Q: What does r²SCAN give for the arsenic dopant replacing silicon at site 1 of atomic plane 4 (coordinated by 4 Si) at the interface between silicon and amorphous Ti₀.₅₀Si₀.₅₀, sample 11?
A: The volume added by the dopant is 2.38 Å³, the energy left once the dopant is taken out is 0.00086 eV and the volume change left once the dopant is taken out, in size is 0.16 Å³.

Task: estimate the PET-MAD (a learned potential) result for a Σ3(111) grain boundary in Cu with S for its tight atom, in a 3-fold cell.
Answer: segregation energy per defect 0.0942 eV, boundary energy 0.112 J/m² and excess volume 0.860 Å

Task: estimate the r2SCAN (VASP, relaxed) result for Se replacing Si at site 4, coordinated by 4 Ti and 2 Ge, in the amorphous layer of an a-Ti₀.₅₀(Si,Ge)0.50/Si₀.₅Ge₀.₅ contact (sample 14).
Answer: segregation energy from the bulk -2.17 eV, shift of the electron barrier 0.0981 eV and volume added by the dopant 5.37 Å³

Task: estimate the LDA (CP2K, on a learned potential's structure) result for Rh Σ11(113) GB + S (interstitial, site 1).
Answer: specific resistance 0.6065 fΩ m²

Task: estimate the HSE06 result for the Zn jump between two O neighbors of Si⁴⁺ in Si(001)/SiO₂ interface model A (site 15, Si-O-Si bond angles of 140° and 139°).
Answer: formation energy relative to the atom in crystalline Si 0.719 eV and migration barrier 1.49 eV

Task: estimate the HSE06 (VASP, on relaxed structures, arrangements: 3) result for the elementary P diffusion step along the O–Si⁴⁺–O linkage around site 5 (θ(Si–O–Si) = 129°, 154°) at the model C Si(110)–SiO₂ interface.
Answer: formation energy relative to the atom in crystalline Si 3.31 eV and energy change in the hop -0.220 eV

Task: estimate the HSE06 + spin-orbit coupling result for P_Si at the a-Ti₀.₆₂(Si,Ge)0.38/Si₀.₅Ge₀.₅ contact (sample 3, plane 5, site 1, neighbours: 1 Ge, 3 Si).
Answer: segregation energy from the bulk -0.838 eV and shift of the electron barrier -0.797 eV

Q: What does OrbMol (a learned potential, on PBE0 structures) give for the insertion of Ga(CH3) into H3Si-PH2?
A: The binding energy of the complex is 8.52 kJ/mol and the reaction energy is -94.44 kJ/mol.

Q: What does BEEF-vdW (Quantum ESPRESSO) give for oxygen on a monolayer of Rh on Pd on Ir(111) at +8% strain?
A: The O adsorption energy at 1/4 ML is -2.51 eV, the O adsorption energy from 1/4 to 1/2 ML is -1.79 eV, the change in work function at 1/4 ML is 0.087 eV and the upright O vibration at 1/4 ML is 314 cm⁻¹.

Task: estimate the PET-MAD (a learned potential, unrelaxed) result for sample 2 of the As-doped a-Ti₀.₅₀Ge₀.₅₀/Ge contact (dopant on Ge site 12 of the film, coordination shell of 7 Ti).
Answer: segregation energy from the bulk -1.25 eV

Task: estimate the HSE06 + spin-orbit coupling result for sample 1 of the contact of amorphous Ti₀.₅₀(Si,Ge)0.50 on Si₀.₅Ge₀.₅ with Ge replaced by Ga at plane 4, site 4 (2 Ge and 2 Si neighbours).
Answer: segregation energy from the bulk -0.564 eV and shift of the electron barrier 0.875 eV

Task: estimate the HSE06 + spin-orbit coupling result for S substituting for Si in atomic layer 2 of the interface between amorphous Ti₀.₅₀Si₀.₅₀ and Si (site 1, coordinated by 1 Ti and 4 Si, sample 11).
Answer: segregation energy from the bulk -1.56 eV and shift of the electron barrier -0.0988 eV